Fr2HfF6 (P-3m1, No. 164) | PET-MAD-S 1.6 (machine-learned potential) | formation energy: -3.68 eV/atom
Cs2AgAuS2 (P-6m2, No. 187), P-6m2 order with 50% unlike pairs | PET-MAD-S 1.6 (machine-learned potential) | formation energy: -0.77 eV/atom
Ni6InGaN (P4/nmm, No. 129) | PET-OMat-S (machine-learned potential) | formation energy: -0.19 eV/atom
CoRhNi4Al8 (P2/m, No. 10) | MACE-MPA-0 (machine-learned potential) | formation energy: -0.66 eV/atom
Pt3PdGe4 (Pm) | r²SCAN+rVV10 | formation energy: -0.48 eV/atom
Hf2BiAs (R-3m, No. 166) | GGA-PBEsol | formation energy: -0.57 eV/atom
LaMnSiN (P4/nmm, No. 129) | BEEF-vdW | formation energy: -0.94 eV/atom
FeAu5 (C2/m) | r²SCAN | formation energy: 0.05 eV/atom
InSiS3 (P-31m, No. 162) | r²SCAN+D3(BJ) | formation energy: -0.80 eV/atom
TlNaBi2Ti4O12 (Amm2) | SevenNet-0 (machine-learned potential) | formation energy: -2.38 eV/atom
YZnSn2 (P4/nmm, No. 129) | r²SCAN | formation energy: -0.49 eV/atom
Ti3VO8 (Immm) | GGA-PBEsol | formation energy: -2.92 eV/atom